With SevenNet-0 (machine-learned potential), we obtain for tetragonal SnCa6Sr (P4/mmm) (remark: without LO-TO splitting) a top zone-centre optical mode of 162 cm-1.
Calculations on PtTaRu2 (Fm-3m) with PET-OMAD-S (machine-learned potential) (remark: without LO-TO splitting) yield a top zone-centre optical mode of 162 cm-1.
With GFN1-xTB (tight binding), we obtain for CoNi4Si10 (R-3m) (remark: without LO-TO splitting) a top zone-centre optical mode of 342 cm-1.
With PET-OMAD-S (machine-learned potential), we obtain for HfSnO4 (Cmmm) (remark: without LO-TO splitting) a top zone-centre optical mode of 749 cm-1.